## ZnBeGe2N4 (I-4), Cr on Ge's site
r²SCAN, against HSE06's band edges results
donor depth below E_c: 2.32 eV
energy separation between the deepest defect level and the nearest band edge: 1.51 eV
acceptor level position above E_v: 3.23 eV

## wolframite-type GaTaO4, interstitial Ag atom (Ag_i)
r²SCAN, against HSE06's band edges results
donor depth below E_c: 0.86 eV
energy separation between the deepest defect level and the nearest band edge: 2.28 eV

## tetragonal Ag2CuPTe4 (I-4, no. 82), interstitial Li atom (Li_i)
a hydrogen-like model (on r²SCAN+rVV10's band mass) results
remark: a hydrogen-like estimate
donor depth below E_c: 0.02 eV
energy separation between the deepest defect level and the nearest band edge: 0.02 eV

## orthorhombic cesium lithium chloride CsLi2Cl3 (Pbcn, no. 60), interstitial H atom (H_i)
r²SCAN, against HSE06's band edges results
donor depth below E_c: 2.85 eV
energy separation between the deepest defect level and the nearest band edge: 2.85 eV
acceptor level position above E_v: 3.93 eV
formation energy of interstitial H⁺ with the Fermi level at the valence band maximum: -1.19 eV

## CuInSnSe4 (I-4), interstitial Al
a hydrogen-like model (on r²SCAN's band mass) results
remark: a hydrogen-like estimate
donor depth below E_c: 0.01 eV

## monoclinic scandium gallium nitride ScGa7N8 (Cm, no. 8), interstitial Ca atom (Ca_i)
a hydrogen-like model (on r²SCAN's band mass) results
remark: a hydrogen-like estimate
donor depth below E_c: 0.03 eV
energy separation between the deepest defect level and the nearest band edge: 0.11 eV

## monoclinic zirconium molybdenum oxide ZrMoO5 (C2/c, no. 15), interstitial F atom (F_i)
r²SCAN, against HSE06's band edges results
donor depth below E_c: 2.90 eV
energy separation between the deepest defect level and the nearest band edge: 0.83 eV
acceptor level position above E_v: 0.83 eV

## MgHg2S3 (Imm2), interstitial Ag
a hydrogen-like model (on r²SCAN+rVV10's band mass) results
remark: a hydrogen-like estimate
donor depth below E_c: 0.01 eV
energy separation between the deepest defect level and the nearest band edge: 0.01 eV

## CaF2 (Pnma), interstitial S
r²SCAN, against HSE06's band edges results
donor depth below E_c: 6.33 eV
acceptor level position above E_v: 5.23 eV
energy separation between the deepest defect level and the nearest band edge: 4.79 eV

## monoclinic tin sulfide Sn3S4 (C2/m, no. 12), interstitial Cd atom (Cd_i)
a hydrogen-like model (on r²SCAN+rVV10's band mass) results
remark: a hydrogen-like estimate
donor depth below E_c: 0.00 eV
energy separation between the deepest defect level and the nearest band edge: 0.01 eV

## tetragonal La2MgO2Se2 (P-4m2, no. 115), As substitutional on Se (As_Se)
r²SCAN, against HSE06's band edges results
donor depth below E_c: 2.55 eV
acceptor level position above E_v: 1.54 eV
energy separation between the deepest defect level and the nearest band edge: 1.54 eV

## sinoite (Si2ON2), O-on-N antisite defect (O_N)
r²SCAN, against HSE06's band edges results
donor depth below E_c: 2.02 eV
acceptor level position above E_v: 4.59 eV
energy separation between the deepest defect level and the nearest band edge: 2.02 eV